Calculated properties

PBEsol+D3(BJ) gives the point defect In_As[0] (site 3 of 5) in monoclinic In4GaAs5 (Cm) (pure-element reservoirs, 30-atom supercell) (remark: doubtful: it includes the strain energy of another functional's geometry) an E_f of 2.10 eV.
r2SCAN-L predicts that the point defect Pd_i[0] in tetragonal Pd5HgSe (P4/mmm) (pure-element reservoirs, 28-atom supercell) (remark: doubtful: it includes the strain energy of another functional's geometry) has an E_f of 1.53 eV.
MS1 gives a neutral Mg interstitial in Mg3CdSn2O6 (Pm) (24-atom cell, from the pure elements) (remark: doubtful: it includes the strain energy of another functional's geometry) an E_f of -0.99 eV.
rev-vdW-DF2 predicts that the point defect C_i[0] in tetragonal Sr8AuAs5 (I-4) (pure-element reservoirs, 28-atom supercell) (remark: doubtful: it includes the strain energy of another functional's geometry) has an E_f of 3.11 eV.
SevenNet-0 (machine-learned potential) predicts that the point defect V_F[0] (3-fold site) in tetragonal LiCaUF8 (I-4) (pure-element reservoirs, 33-atom supercell) has an E_f of 3.35 eV.
r2SCAN predicts that the point defect Al_i[0] in cubic La5Ru3Al2 (I213) (pure-element reservoirs, 40-atom supercell) (remark: doubtful) has an E_f of 1.79 eV.
PBEsol predicts that the point defect V_Ca[0] (12-fold site) in monoclinic Li4Ca3Si2N6 (C2/m) (pure-element reservoirs, 30-atom supercell) (remark: doubtful) has an E_f of 4.77 eV.
MACE-MPA-0 (machine-learned potential) gives a neutral H interstitial in WCr7 (R-3m) (32-atom cell, Cr-rich) an E_f of 0.37 eV.
r2SCAN predicts that the point defect Sn_Cu[0] in hexagonal CoCuSn2 (P-6m2) (pure-element reservoirs, 32-atom supercell) has an E_f of 1.03 eV.
PBEsol predicts that the point defect V_Sr[0] in rhombohedral SrCaSSe (R3m) (pure-element reservoirs, 28-atom supercell) has an E_f of 6.91 eV.
SevenNet-l3i5 (machine-learned potential) gives the point defect Cu_i[0] in trigonal KNaTiF6 (P312) (pure-element reservoirs, 27-atom supercell) an E_f of 2.43 eV.
PBEsol gives the point defect V_N[0] in orthorhombic Nb2CN (Cmc21) (pure-element reservoirs, 32-atom supercell) an E_f of 3.64 eV.